Calculated properties

Q: What does r2SCAN+U+rVV10 give for Fe(CO3)(SO4) in P-1?
A: The volume per atom is 12.3 Å3/atom.

Task: estimate the DFT (r2SCAN) result for Sr2CaSbO6 in C2/m.
Answer: mean atoms-in-molecules (AIM) basin volume for Sr 17.2 Å3, mean atoms-in-molecules (AIM) basin volume for Ca 11.0 Å3, mean atoms-in-molecules (AIM) basin volume for Sb 8.6 Å3 and mean atoms-in-molecules (AIM) basin volume for O 14.9 Å3